When monoclinic WPtS2Se2 (space group Pm) is calculated with HSE06+D3(BJ) (remark: doubtful: it includes the strain energy of another functional's geometry), the enthalpy of formation is -0.26 eV per atom.
When rhombohedral Bi2Sb2O3 (space group R-3m) is calculated with r2SCAN+D3(BJ), the enthalpy of formation is -0.69 eV per atom.
We ran r2SCAN on MgLa2MoO6 (space group R-3) and found that its enthalpy of formation is -3.16 eV per atom.
When orthorhombic MgPb3S3Se (space group Pmmm) is calculated with HSE06 (remark: doubtful: it includes the strain energy of another functional's geometry), the enthalpy of formation is -0.72 eV per atom.
When orthorhombic FeMn (space group Pmma) is calculated with LDA (remark: doubtful: it includes the strain energy of another functional's geometry), the enthalpy of formation is -0.15 eV per atom.
When monoclinic LiVPO5 (space group C2/m) is calculated with r2SCAN, the enthalpy of formation is -2.51 eV per atom.
When tetragonal Co5Al (space group P4/mmm) is calculated with PBEsol, the enthalpy of formation is -0.09 eV per atom.
We ran PET-OMAD-S+D3(BJ) (machine-learned potential) on monoclinic ordered Cd0.25Zn0.75S0.75Se0.25 (space group Cm) and found that its enthalpy of formation is -0.73 eV per atom.